Calculated properties

Ru at the Σ13 (431)[-111] symmetric tilt grain boundary in fcc Cu (substituting for Cu, 3.07 solute atoms per nm²) was studied in r2SCAN + Landauer transport (remark: this method missed its lab check on pure metals' clean boundaries; may not be converged), where its change in specific resistance relative to the clean grain boundary equals 0.526 fΩ m², its ASR (area-specific resistance) equals 0.667 fΩ m², its mean probability of electron backscattering at the interface equals 43.5 % and its G/A (Landauer) equals 0.6524 ×10¹⁵ S/m².